crystal & space group & case & functional & remark & result \\
\hline
hexagonal La2O3 & P-3m1 & H migration by the interstitial mechanism, path: the lowest for long-range travel within one plane, charge +1 & r2SCAN & a rival form or path lies close; it may have changed its form; not checked against measurements & migration barrier E$_m$ (ε$_{biaxial}$ = +2%, (001) plane) 0.716 eV \\
gaseous WF5(NH2) & - & name: amidopentafluorotungsten & ωB97M-V without VV10//ωB97X-D3(BJ) & not checked against measurements & electronic contribution to the mean static polarizability 8.43 Å3 \\
single Mo adatom on a free-standing h-BN monolayer containing a divacancy & - & at the transition state for crossing the sheet & r²SCAN+rVV10 & - & sheet deformation energy 1.38 eV \\
isolated neutral F–Fe diatomic system & - & lowest-energy electronic solution found, head-on encounter, energy as E$_{CM}$ & scalar-relativistic CCSD(T) & not checked against measurements & internuclear separation at closest approach for E = 1 eV 1.319 Å; internuclear separation at closest approach for E = 3 eV 1.270 Å; internuclear separation at closest approach for E = 10 eV 1.158 Å; internuclear separation at closest approach for E = 30 eV 0.995 Å; internuclear separation at closest approach for E = 100 eV 0.758 Å; internuclear separation at closest approach for E = 300 eV 0.564 Å \\
Σ51 (551)[1-10] symmetric tilt grain boundary in rock-salt ZrN & - & - & RPBE & not checked against measurements & work of separation 2.82 J m⁻² \\
CaCu5-type Cu$_5$Sr & - & - & r²SCAN + spin-orbit coupling & not checked against measurements & spin-summed Fermi surface area 28.3 Å⁻²; ⟨v$_F$⟩ 7.53 ×10⁵ m/s; density of states at the Fermi level 0.465 states/(eV atom) \\
gas-phase ion-pair formation e⁻ + Hhfac → CF3C(OH)CHCO⁺ + CF3⁻ + e⁻ & - & parent molecule: hexafluoroacetylacetone (enol) & r²SCAN-D4//ωB97X-D3(BJ) & not checked against measurements & minimum energy thermochemically required for the reaction at 0 K 8.95 eV \\
the reaction RuO(CH2CHCHCH2)* → RuO* + CH2CHCHCH2* on Ru(0001) & - & - & optB88-vdW//rev-vdW-DF2 & the same calculation in rev-vdW-DF2 missed its lab check & transition-state energy relative to the adsorbed reactant 0.70 eV \\
homogeneous gas reaction in which MoCl$_5$ and SiH$_2$I$_2$ swap ligands to yield MoCl$_4$I and SiH$_2$ClI & - & - & transition-state theory with Eckart tunneling on PBE0-D3(BJ)//ωB97X-D3(BJ) & not checked against measurements & log₁₀ of the rate coefficient in cm³ molecule⁻¹ s⁻¹ at 100 °C in the high-pressure limit -23.2; log₁₀ of the rate coefficient in cm³ molecule⁻¹ s⁻¹ at 200 °C in the high-pressure limit -21.7; log₁₀ of the rate coefficient in cm³ molecule⁻¹ s⁻¹ at 300 °C in the high-pressure limit -20.6; log₁₀ of the rate coefficient in cm³ molecule⁻¹ s⁻¹ at 400 °C in the high-pressure limit -19.9 \\
amorphous oxide with a metal composition of In:Ga:Zn = 2:1:1 & - & In atom (bonded to 6 O; 3.60 Å from the defect) at interstitial H (charge -1; as a hydroxyl; nearest metals Zn at 2.4 Å, Ga at 2.9 Å, In at 2.9 Å, In at 2.9 Å and In at 3.0 Å) & LAK on r²SCAN geometries & such values missed their lab check, which had only other elements; a learned potential made the glass; it may ionize in a larger cell; metals trap two of the electrons, and in HSE06 such forms are almost never as stable as charge +1 & ¹¹⁵In NQCC (C_Q) 221 MHz \\
the reaction CHCCH* → CHCC* + H* on Co/Si-terminated CoSi2(110) & - & - & harmonic transition-state theory on rev-vdW-DF2 & this method missed its lab check on barriers & log₁₀ of the forward rate constant k$_f$ (s⁻¹) at 200 °C 6.5; log₁₀ of the forward rate constant k$_f$ (s⁻¹) at 300 °C 7.7; log₁₀ of the forward rate constant k$_f$ (s⁻¹) at 400 °C 8.5; log10 of the reverse rate constant in s⁻¹ at 300 °C, per site at unit coverages 7.5 \\
W((CH3)3CN)2(CH3NCH2)(N(CH3)2) adsorbed on W(110) & - & - & rev-vdW-DF2 & this method missed its lab check & formation energy relative to W(s), CH$_4$(g), NH$_3$(g) and H$_2$(g) 5.18 eV \\
ion-pair production in the gas phase (e + ZrCl$_2$(NH$_2$) → ZrCl(NH$_2$)⁺ + Cl⁻ + e) & - & - & ωB97M-V//ωB97X-D3(BJ) & not checked against measurements & minimum energy thermochemically required for the reaction at 0 K 8.37 eV \\
free-standing monolayer 1H-MoS$_2$ at 6% biaxial tension with two S vacancies, one in each face and as close as possible, plus one adsorbed W atom & - & - & RPBE on r²SCAN+rVV10 geometries & the same calculation in r2SCAN+rVV10 missed its lab check & E$_{ads}$ at the most favorable site, referenced to the isolated atom, positive for binding 6.09 eV; E$_{TS}$ (through-sheet penetration, free atom = 0) -4.76 eV; energy change from an adatom on the pristine sheet to the most stable site -1.24 eV; ΔE$_{TS}$ for passing through the sheet (ref. adatom on pristine sheet) 0.09 eV \\
low-density non-crystalline InGaZnO$_4$ (mass density 5.24 g/cm³) & - & Ga atom (bonded to 4 O at 1.83 to 1.89 Å), defect-free, melt-quenched sample 6 & r²SCAN with semicore states & such values missed their lab check; a learned potential made the glass & gallium-71 quadrupolar coupling C_Q -19.2 MHz \\
amorphous oxide with a metal composition of In:Ga:Zn = 1:1:2 & - & O atom (neighbours Zn at 1.83 Å (which has 3 O), Ga at 1.85 Å (4 O), Zn at 1.95 Å (5 O); 3.48 Å from the defect) at an O vacancy (charge +2; the missing O was bonded to 1 Ga and 2 Zn; nearest metals Zn at 2.4 Å, Zn at 2.5 Å, Ga at 3.0 Å, Zn at 3.6 Å and Zn at 3.6 Å), 1 eV broadening applied, energy calibrant: measured ZnO peak & r²SCAN with a full core hole & not checked against measurements; a learned potential made the glass & cross section at the 1st of 3 maxima in the O K-edge NEXAFS spectrum 0.93 Mb; σ$_{peak}$ (O K-edge, 2nd of 3 peaks) 0.91 Mb; absolute height of the 3rd of 3 oxygen K-edge absorption peaks 0.45 Mb \\
the gas-phase dissociative ionization e⁻ + Ag(dmae) → Ag⁺ + dmae + 2 e⁻ & - & dmae: 2-dimethylaminoethoxo & r²SCAN-D4//ωB97X-D3(BJ) & not checked against measurements & minimum energy thermochemically required for the reaction at 0 K 9.69 eV \\
perovskite compound SrZrO$_3$ & - & (001)-oriented film under -3% biaxial strain, space group P21/m & r²SCAN+rVV10 & not checked against measurements & calculated bandgap energy 4.38 eV \\
a-Si$_3$N$_4$ (F: 4.3 nm⁻², NH: 4.3 nm⁻²) & - & reaction F* + RuO4 → RuO4F* (bound by one of its O in the place of that F), 10 Pa gas pressure, 1.16 nm² cell & transition-state theory on HSE06-D3(BJ)//r²SCAN+rVV10 & r2SCAN+rVV10 missed its lab check on sticking probabilities; a higher saddle may lie on the way; its edge-sharing tetrahedra may be unusually reactive; one patch of a glass that a learned potential made; the product can fall back, so it assumes a further step that takes 1 s; the slab has a lower form; with estimated vibrations & log10 of the net rate per site in s⁻¹ at 150 °C, ignoring competing reactions -27.0; log10 of the net rate per site in s⁻¹ at 250 °C, ignoring competing reactions -24.4; log10 of the net rate per site in s⁻¹ at 350 °C, ignoring competing reactions -22.6; log10 of the net rate per site in s⁻¹ at 450 °C, ignoring competing reactions -21.3 \\
ZnO(10$\bar{1}$0) (wurtzite, clean surface) & - & surface Zn atom (bonded to 3 O, and to N of the adsorbate; 0.1 Å above the adsorbate-free surface's top heavy atom; one of 2 alike) beside the adsorbed product of the step Hf(NEtMe)4 → Hf(NEtMe)3* + NEtMe*, at a coverage of 0.75/nm² & HSE06 ΔSCF on r²SCAN+rVV10 geometries & its lab check passed, but had no case like this; its calibration, in a metal, may not carry over; the product may have lower forms & Zn 2p3/2 core-electron binding energy (CEBE) from the adsorbate-free substrate's vacuum level on a scale anchored to one measured line 1026.10 eV \\
substrate-free film comprising 5 (111) cation planes of the cubic HfO$_2$ crystal (P$\bar{4}$3m) & - & at -1.5% biaxial strain, bare, held to its symmetry & r²SCAN+rVV10 & not checked against measurements; keeps its phase only while its symmetry is held & interlayer spacing between cation layers 1 and 2 (numbered from the positively polarized surface) 2.924 Å; interlayer spacing between cation layers 2 and 3 (numbered from the positively polarized surface) 2.979 Å; interlayer spacing between cation layers 3 and 4 (numbered from the positively polarized surface) 2.980 Å; interlayer spacing between cation layers 4 and 5 (numbered from the positively polarized surface) 2.923 Å \\
isolated neutral N–Hg diatomic system & - & Φ = V/V$_C$, with V$_C$ the bare-nucleus Coulomb repulsion, lowest electronic state found & scalar-relativistic r²SCAN & not checked against measurements & screening function φ(0.5 Å) 0.0547; screening function φ(0.6 Å) 0.0364; screening function φ(0.7 Å) 0.0243; screening function φ(0.8 Å) 0.0164; screening function φ(0.9 Å) 0.0112; screening function φ(1 Å) 0.00769 \\
gaseous GaMe2(OCH2CF3) & - & name: dimethyl(2,2,2-trifluoroethoxo)gallium & ωB97X-D3(BJ) & - & Hirshfeld charge q(Ga) 0.56 e; net charge on each methyl ligand from Hirshfeld population analysis -0.14 e; Hirshfeld charge on the 2,2,2-trifluoroethoxo ligand -0.30 e \\
gas-phase ion-pair formation e⁻ + GaMe2(OSiMe3) → GaMe(OSiMe3)⁺ + CH3⁻ + e⁻ & - & - & B2GP-PLYP-D3(BJ)//ωB97X-D3(BJ) & not checked against measurements & minimum energy thermochemically required for the reaction at 0 K 9.43 eV \\
carbon-depositing step CCCCC* → CCCC* + C* on mixed aluminum/nickel-terminated NiAl(110) & - & - & harmonic transition-state theory on r²SCAN+rVV10//rev-vdW-DF2 & the same calculation in rev-vdW-DF2 missed its lab check on barriers & log₁₀ of the forward rate constant k$_f$ (s⁻¹) at 200 °C -3.5; log₁₀ of the forward rate constant k$_f$ (s⁻¹) at 300 °C -0.7; log₁₀ of the forward rate constant k$_f$ (s⁻¹) at 400 °C 1.3; log10 of the reverse rate constant in s⁻¹ at 300 °C, per site at unit coverages 2.6 \\
an isolated pair of neutral Cd and Pt atoms & - & lowest electronic state found & scalar-relativistic r²SCAN & - & HOMO eigenvalue at an interatomic distance of 0.9 Å -6.72 eV; HOMO eigenvalue at an interatomic distance of 1 Å -6.30 eV; HOMO eigenvalue at an interatomic distance of 1.1 Å -5.56 eV; HOMO eigenvalue at an interatomic distance of 1.2 Å -5.08 eV; HOMO eigenvalue at an interatomic distance of 1.3 Å -4.88 eV; HOMO eigenvalue at an interatomic distance of 1.4 Å -4.79 eV \\
α-cristobalite SiO$_2$(101) surface with a single-silanol density of 4.9 nm⁻² & - & reaction O-Mo(NtBu)2(NMe2)* + H → O-Mo(NtBu)2(NMeCH2)* + H2 (hydrogen abstraction by a radical; following O-H* + Mo(NtBu)2(NMe2)2 → O-Mo(NtBu)2(NMe2)* + HNMe2; the grafted Mo is bonded to one O of the surface), surface supercell of 1.63 nm² & rev-vdW-DF2//r²SCAN+rVV10 & not checked against measurements; no saddle was found & energetic span δE, max(E$_j$ − E$_i$) with state j after state i, desorption included 0.05 eV \\
adjacent Se vacancies in the same plane of free-standing monolayer 1T-PtSe$_2$ & - & - & HSE06 & depends on the cell's size; a hybrid suits the metal reservoir poorly; not checked against measurements & neutral-state formation energy with the Se chemical potential set to elemental solid Se 4.24 eV; neutral-state formation energy at the Pt-rich chemical potential limit 2.69 eV; neutral-state formation energy at the Se-rich chemical potential limit 4.24 eV \\
third transition state in the aqueous cleavage of the Si-N bond of SiF3-N(SiH3)2 (a cluster model of silicon nitride) by F⁻ & - & 3 further explicit waters, etchant at 1 mol/L, associative path; at this point: 3 H transfers & ωB97M-V/SMD//B3LYP-D4 & - & Si(central)–N(leaving) Wiberg index 0.49; partial charge on the central Si from IAO population analysis 1.93 e; partial charge on the leaving nitrogen from intrinsic atomic orbital analysis -1.28 e \\
gaseous ZnHMe & - & - & PBE0-D3(BJ) & - & μ 0.49 D; HOMO energy, E$_{HOMO}$ -7.56 eV; calculated HOMO-LUMO separation 7.21 eV; zero-point energy (ZPE) 108.8 kJ mol⁻¹; standard molar entropy at 298 K 253 J/(mol K); harmonic frequency of the strongest IR band 1940 1/cm \\
amorphous oxide with a metal composition of In:Ga:Zn = 1:1:4 & - & Zn atom (bonded to 4 O; 3.86 Å from the defect) at an O vacancy holding one H (charge -1; as H on metal; the missing O was bonded to 1 In and 3 Zn; nearest metals Ga at 1.5 Å, In at 1.8 Å, Zn at 2.5 Å, Zn at 2.6 Å and Zn at 3.3 Å) & HSE06 on r²SCAN geometries & such values missed their lab check; a learned potential made the glass; metals trap two of the electrons, and in HSE06 such forms are almost never as stable as charge +1; the sign means little, as η is near 1 & nuclear quadrupole coupling constant C_Q of ⁶⁷Zn 22.0 MHz \\
the reaction CH3CH(CH2)NC(CH3)NC(CH2)CH2* → CH3C(N)NC(CH2)CH2* + CH3CHCH2* on Cu(111) & - & - & harmonic transition-state theory on r²SCAN+rVV10//rev-vdW-DF2 & the same calculation in rev-vdW-DF2 missed its lab check on barriers & log₁₀ of the forward rate constant k$_f$ (s⁻¹) at 200 °C 0.5; log₁₀ of the forward rate constant k$_f$ (s⁻¹) at 300 °C 2.9; log₁₀ of the forward rate constant k$_f$ (s⁻¹) at 400 °C 4.5; log10 of the reverse rate constant in s⁻¹ at 300 °C, per site at unit coverages 4.9 \\